First-principles data

Compound; Space group; Method; Result
Au3PdSb4Sr2; P-4m2, no. 115; r2SCAN+rVV10; worst-axis resistivity scaling figure of merit ρ0 × λ 32.8 ×10⁻¹⁶ Ω m²
B2GaNiO6; P-1, no. 2; r2SCAN+U; largest sphere-integrated spin magnetic moment 1.10 μB